First-principles data

Q: What does HSE06 give for W substituting for Ta in Ta4AlSi (I422) (1 in 16)?
A: The substitution energy is 0.81 eV.

Q: What does PET-OMat-S (machine-learned potential) give for Be replacing Al (BeAl) in Nb2AlC MAX phase (on 1 of 8 sublattice sites)?
A: The substitution energy is 1.27 eV.